Simulation summary

Q: What does r2SCAN+rVV10 give for monoclinic LiCdBSe₃ in Cc?
A: The formation energy is -0.6 eV atom⁻¹.

Q: What does DFT-r2SCAN give for rhombohedral Na₂Mg₃Cl₈ in R3̄m?
A: The volume is 23 Å3/atom.

Q: What does DFT-PBEsol give for YbCu4Cd in F-43m?
A: The λ_ep⟨(ħω)²⟩ is 54 meV² and the Allen–Dynes logarithmic average frequency is 14.3 meV.

Task: estimate the DFT-r2SCAN result for Ru2MnSb in Fm-3m.
Answer: volume 15 Å3/atom

Task: estimate the DFT-r2SCAN result for orthorhombic NaHgPO₄ in Cmcm.
Answer: magnetization M 0.0 μB per atom

Q: What does DFT-r2SCAN give for tetragonal RbCaSb in P4/nmm?
A: The magnetization M is 0.0 μB per atom.

Q: What does DFT-PBE give for tetragonal FeNi₂P₂ in P4̄m2 (compare: mixture)?
A: The PBE-optimized volume is 12.00 Å3/atom and the formation energy (DFT-PBE) is -0.472 eV atom⁻¹.

Q: What does r2SCAN+rVV10 give for rhombohedral K₃Au₃As₂ in R3̄m?
A: The volume is 27 Å3/atom.

Q: What does r2SCAN+rVV10 give for hexagonal RbMgF₃ in P6₃/mmc?
A: The formation energy is -3.5 eV atom⁻¹.

Task: estimate the DFT-HSE06 result for tetragonal Li₂MoO₄ in I4̄2m.
Answer: theoretical minimum direct band gap 6.04 eV

Q: What does r2SCAN+rVV10 give for hexagonal ScGe₂Cl₆F in P6̄m2?
A: The formation energy is -1.6 eV atom⁻¹.

Task: estimate the linear response in PBEsol result for tetragonal ThGa₂ in I4₁/amd.
Answer: λ_e-ph 0.07

Task: estimate the r2SCAN, for the best-conducting or the mean polarisation result for Li2In3 in P4/mbm.
Answer: lowest plasmon resonance energy (max-conductivity or avg. polarization) 11.20 eV

Task: estimate the PBEsol against the same structure result for MgCu2-type YPt₂ (compare: structure).
Answer: ΔE (PBEsol) with respect to the trial's reported lower-lying structure 5 meV per atom

Task: estimate the GW (G₀W₀@r2SCAN) result for trigonal Zr₃Rh₂IrBi₃ in P3m1 (start: r²SCAN).
Answer: theoretical energy band gap 1.3 eV

Q: What does phonons alone in PBEsol, with the spins held in order, at 300 K give for C15 LuFe₂?
A: The phonon-limited electron mean free path at room temperature is 5.7 nm and the phonon-limited electrical resistivity at room temperature is 21.35 micro-ohm cm.

Q: What does DFT-r2SCAN give for tetragonal LaAgTa₂O₇ in I4̄m2 (remark: without LO-TO splitting)?
A: The highest-frequency Γ mode without LO–TO splitting is 906 cm^-1.

Q: What does an optimally tuned hybrid (PBE-based, with a spin-orbit correction) give for orthorhombic Al₅AsO₉ in Cmc2₁?
A: The theoretical band gap indirectness (E_dir − E_g) from the optimally tuned hybrid is 0.11 eV.

Task: estimate the DFT-HSE06 result for orthorhombic SrLaCuS₃ in Pnma.
Answer: formation energy -1.9 eV atom⁻¹

Task: estimate the r2SCAN+rVV10 result for monoclinic Ni₂TaTe₂ in C2/m.
Answer: formation energy 0.0 eV atom⁻¹

Q: What does r2SCAN, for the best-conducting or the mean polarisation give for orthorhombic LuSeS₂ in Cmcm?
A: The lowest plasmon resonance energy (max-conductivity or avg. polarization) is 19.83 eV.

Task: estimate the DFT-r2SCAN result for trigonal Zr₂NCl₂ in P3̄m1.
Answer: magnetization M 0.0 μB per atom

Q: What does DFT-r2SCAN give for monoclinic HBO₂ in P2₁?
A: The density ρ is 2.64 g/cm3, the formation energy with respect to competing phases is 50 meV per atom and the crystal binding energy relative to isolated atoms is 5.51 eV atom⁻¹.
In the lab, HBO2 (phase not stated) shows a density of 2.486 g/cm³.

Q: What does r2SCAN+rVV10 give for orthorhombic ZnSb₂O₃Cl₂ in Pnma?
A: The lowest optical phonon frequency at Γ is 5 cm^-1 and the highest Γ-point phonon frequency including LO–TO splitting is 810 cm^-1.

Task: estimate the DFT-HSE06 result for monoclinic Nb₉O₂₁(PO₄) in C2.
Answer: theoretical energy band gap 3.7 eV

Task: estimate the DFT-r2SCAN result for cubic AgBC₄N₄ in P4̄3m.
Answer: density ρ 1.95 g/cm3, formation energy with respect to competing phases 585 meV per atom and crystal binding energy relative to isolated atoms 5.56 eV atom⁻¹
In experiments on it, the density is 1.964 g/cm³ (cubic, X-ray density).

Q: What does r2SCAN+rVV10 give for monoclinic CsGeI₂Br in Pc?
A: The density ρ is 4.52 g/cm3, the formation energy with respect to competing phases is 4 meV per atom and the crystal binding energy relative to isolated atoms is 2.88 eV atom⁻¹.

Task: estimate the DFT-PBEsol result for hexagonal Rb₂Mo₃As₃ in P6̄m2.
Answer: fully quasi-harmonic average linear thermal expansivity at room temperature using the PBEsol functional 21.1 ppm/°C, PBEsol percentage of the other modes' thermal expansion cancelled at room temperature by phonons that stiffen on expansion 0.0 % and (∂T/∂P)_S at room temperature from PBEsol 10.8 K/GPa

Q: What does DFT-r2SCAN give for BaMgSbH in P3m1?
A: The formation energy is -0.9 eV atom⁻¹.

Q: What does DFT-HSE06 give for Rb2NaYI6 in Fm-3m?
A: The theoretical minimum direct band gap is 4.13 eV.

Q: What does DFT-r2SCAN give for LiTc2Rh3 in P-6m2?
A: The formation energy is -0.1 eV atom⁻¹.

Task: estimate the vdW-DF3-opt2 result for hexagonal ThAl₂C₂ in P6₃/mmc.
Answer: density ρ 7.45 g/cm3, formation energy with respect to competing phases 49 meV per atom and density of states at the Fermi level 0.18 per eV per atom